With PBEsol+D3, we obtain for LiSe2O2Cl (Imm2) (fixed LiS2O2Cl cell) an electron band mass of 0.87 m_0. Calculations on InGaN2 (indium gallium nitride) (R-3m) with PBEsol yield an electron band mass of 0.28 m_0. With PBE, we obtain for GaAl2N3 (P3m1) (-3% biaxial strain in the (0001) plane, other dimensions held) an electron band mass of 0.31 m_0. Calculations on Pb2HfSnO6 (lead hafnium tin oxide) (Pmm2) with PBE yield an electron band mass of 0.34 m_0. Calculations on WMoSSe3 (Cm) (-2.4% (100) biaxial strain, out-of-plane dimension fixed) with GFN1-xTB (tight binding) (remark: doubtful) yield an electron band mass of 0.65 m_0. Calculations on a freestanding sheet of B2PN (uniaxial strain ε_xx = +1.6%, x ∥ shortest lattice vector) with PBEsol (remark: doubtful: the differences between the cells may be largely numerical noise or rounding) yield an electron band mass of 0.55 m_0. Calculations on stishovite (SiO2) (P42/mnm) with PBE yield an electron band mass of 0.42 m_0. Experiment gives SiO2 (amorphous) an electron mass of 0.5 m_e (film, tunnelling effective mass, thermally grown thin oxide, Fowler-Nordheim tunnelling). With r²SCAN, we obtain for Ga3AlSb4 (gallium aluminum antimonide) (Pmm2) (remark: doubtful) an electron band mass of 0.04 m_0. Calculations on CdMg2ZnS3Se (Cm) (+2.4% (001) biaxial strain, out-of-plane dimension fixed) with GLLB-SC yield an electron band mass of 0.23 m_0. Calculations on SnC3Si (R3m) with PBE yield an electron band mass of 0.18 m_0. Calculations on K3Cl2I (P-6m2) (under an applied pressure of 4 GPa) with PBEsol yield an electron band mass of 0.42 m_0. With GLLB-SC, we obtain for HfSiC2 (Cm) (remark: doubtful) an electron band mass of 0.91 m_0. With rVV10, we obtain for Al4TeSeS2 (P3m1) an electron band mass of 0.63 m_0. With PBEsol, we obtain for Ga3AlP3Sb (Pmm2) (remark: doubtful) an electron band mass of 0.17 m_0. With PBEsol+D3, we obtain for LiAgGa2S4 (lithium silver gallium sulfide) (I-42m) (+2.4% (001) biaxial strain, out-of-plane dimension fixed) (remark: doubtful: the differences between the cells may be largely numerical noise or rounding) an electron band mass of 0.22 m_0. Calculations on Li4NBr (P-43m) with revPBE yield an electron band mass of 0.28 m_0. With vdW-DF-cx, we obtain for SnGeO3 (C2/m) (biaxially strained by +1.5% in the (001) plane) an electron band mass of 0.47 m_0. Calculations on a sheet of GeSb2SeTe3 (-1% uniaxial strain along a shortest lattice vector) with GLLB-SC yield an electron band mass of 0.12 m_0. Calculations on Pb2HfTiO6 (lead hafnium titanium oxide) (P21/c) with PBEsol (remark: doubtful) yield an electron band mass of 0.72 m_0. Calculations on PbSnBr2I2 (Pm) (biaxially strained by +2.4% in the (001) plane) with rev-vdW-DF2 yield an electron band mass of 0.43 m_0. With PBE+D3(BJ), we obtain for Ga4TeSe3 (P3m1) (+1.5% uniaxial strain along [1-100], other dimensions held) an electron band mass of 0.08 m_0. Calculations on Cd4S3Se (P3m1) with PBE+D3 yield an electron band mass of 0.11 m_0. With r²SCAN+rVV10, we obtain for WMoS4 (tungsten molybdenum sulfide) (C2/m) (under an applied pressure of 1.5 GPa) (remark: doubtful) an electron band mass of 0.53 m_0. Calculations on 2H-MoTe2 (P63/mmc) (+0.75% biaxial strain in the (0001) plane) with GLLB-SC yield an electron band mass of 0.52 m_0. With PBEsol, we obtain for Ge3Si3N8 (Pm) (biaxially strained by +1.6% in the (010) plane) an electron band mass of 0.35 m_0. With PBEsol, we obtain for CsNbWO6 (Imma) an electron band mass of 0.79 m_0. With PBEsol+U, we obtain for CdZn5S5Se (P3m1) an electron band mass of 0.15 m_0. Calculations on Li8SiGeO8 (Amm2) (+1.6% strain along the [010] axis, no transverse cell relaxation) with GLLB-SC yield an electron band mass of 0.71 m_0. Calculations on SnGeSiO6 (P2) with LDA yield an electron band mass of 0.47 m_0. Calculations on CsPbI3 (Pm-3m) with r²SCAN+D3(BJ) yield an electron band mass of 0.17 m_0. Calculations on MgAg2SiS4 (P1) with optB88-vdW yield an electron band mass of 0.22 m_0. With LDA, we obtain for Cu2AlGaO4 (P-3m1) an electron band mass of 0.54 m_0.